{"compound": "bare Cu(100) surface", "system": "ordered monolayer of the phosphonic acid C18H39O3P (R-PO(OH)2 → RPO3* + H2, R = octadecyl), areal density 4.51 nm⁻², 2-molecule supercell", "method": "BEEF-vdW on rev-vdW-DF2 geometries", "remark": "this kind of calculation missed its lab check; such changes were mostly too negative", "work function change upon coating [eV]": 0.21}
{"compound": "hydroxylated (0001) surface of α-quartz SiO2 (geminal silanols, 9.7 OH/nm²)", "system": "ordered monolayer of the aminosilane C15H35NSi (O-H* + R-SiMe2(NMe2) → O-SiMe2R* + HNMe2, R = undecyl), areal density 1.95 nm⁻², 2-molecule supercell", "method": "rev-vdW-DF2", "remark": "this kind of calculation missed its lab check; such changes were mostly too negative", "ΔΦ (vacuum level shift, no band bending) [eV]": -0.89}
{"compound": "bare Mo(110) surface", "system": "ordered monolayer of the alcohol C18H38O (R-OH → RO* + ½ H2, R = octadecyl), areal density 4.77 nm⁻², 1-molecule supercell", "method": "BEEF-vdW on rev-vdW-DF2 geometries", "remark": "this kind of calculation missed its lab check; such changes were mostly too negative", "work function change upon coating [eV]": -2.01}
{"compound": "bare α-Al2O3(0001)", "system": "ordered monolayer of the thiol C6HF5S (R-SH → RS* + H*, R = pentafluorophenyl, H* on a surface anion), 2.04 molecules per nm², 2 per cell", "method": "BEEF-vdW on rev-vdW-DF2 geometries", "remark": "this kind of calculation missed its lab check; such changes were mostly too negative; a surface atom has sunk, which raises the work function, and another form may be as low", "ΔΦ (vacuum level shift, no band bending) [eV]": 1.05}
{"compound": "bare W(110) surface", "system": "ordered monolayer of the phosphonic acid C12H24F3O3P (R-PO(OH)2 → RPO3H* + ½ H2, R = 12,12,12-trifluorododecyl), areal density 3.54 nm⁻², 1-molecule supercell", "method": "rev-vdW-DF2", "remark": "this kind of calculation missed its lab check; such changes were mostly too negative", "work function change upon coating [eV]": -1.37}
{"compound": "(2×1) phase of H on Si(100) with all dimers doubly occupied (one H per dimer atom)", "system": "ordered monolayer of the alkene C8H8 (Si-H* + R-CH=CH2 → Si-CH2CH2R*, R = phenyl), areal density 3.38 nm⁻², 2-molecule supercell", "method": "optB88-vdW on rev-vdW-DF2 geometries", "remark": "this kind of calculation missed its lab check; such changes were mostly too negative", "ΔΦ (vacuum level shift, no band bending) [eV]": -0.48}
{"compound": "unmodified Cu2O (111) surface", "system": "ordered monolayer of the amine C18H39N (R-NH2 → RNH2*, R = octadecyl), areal density 4.84 nm⁻², 3-molecule supercell", "method": "r²SCAN+rVV10 on rev-vdW-DF2 geometries", "remark": "this kind of calculation missed its lab check; such changes were mostly too negative; a non-stoichiometric surface may be more stable; not every molecule is bonded to the surface; includes a rearrangement of the surface", "ΔΦ (vacuum level shift, no band bending) [eV]": -2.59}
{"compound": "bare Ta(110) surface", "system": "ordered monolayer of the thiol C8H18S (R-SH → RS* + ½ H2, R = octyl), areal density 5.21 nm⁻², 2-molecule supercell", "method": "optB88-vdW on rev-vdW-DF2 geometries", "remark": "this kind of calculation missed its lab check; such changes were mostly too negative; noisy by about 0.05 eV", "work function change upon coating [eV]": -2.55}